Computed values

1. BiPtO$_{4}$ (#10): r2SCAN+rVV10 crystallographic density D$_{x}$ 10.04 g/cm^3, energy above the convex hull of competing phases 81 meV per atom, atomisation energy per atom 4.27 eV/atom, total density of states (TDOS) at E$_{F}$ 0.16 per eV per atom
2. Zn$_{4}$MoN$_{4}$ (#215): r2SCAN crystallographic density D$_{x}$ 6.32 g/cm^3, energy above the convex hull of competing phases 472 meV per atom, atomisation energy per atom 3.25 eV/atom, total density of states (TDOS) at E$_{F}$ 0.11 per eV per atom
3. AgHf$_{2}$O$_{3}$(BO$_{3}$) (#7): r2SCAN crystallographic density D$_{x}$ 8.58 g/cm^3, energy above the convex hull of competing phases 147 meV per atom, atomisation energy per atom 6.69 eV/atom
4. AlSi4C4N (R3m): r2SCAN crystallographic density D$_{x}$ 3.23 g/cm^3, energy above the convex hull of competing phases 29 meV per atom, atomisation energy per atom 6.29 eV/atom